HfZrVS6 [P312]; vdW-DF-C09; ΔHf: -1.57 eV atom⁻¹
Fe3PdNi12 [P4/mmm]; BEEF-vdW (remark: doubtful: it includes the strain energy of another functional's geometry); ΔHf: -0.03 eV atom⁻¹
Ir5Sn2 [P4/mmm]; optB86b-vdW; ΔHf: 0.21 eV atom⁻¹
AlRhH6 [R-3m]; MS0; ΔHf: 0.24 eV atom⁻¹
Ti3Mg [Pm-3m]; r2SCAN+rVV10; ΔHf: 0.17 eV atom⁻¹
Cs2CdSnTeSe3 [Cmm2]; r2SCAN; ΔHf: -0.96 eV atom⁻¹
In2Ga3As2P3 [Imm2]; SevenNet-0 (machine-learned potential); ΔHf: -0.31 eV atom⁻¹
Fe7Ni [I4/mmm]; r2SCAN; ΔHf: -0.05 eV atom⁻¹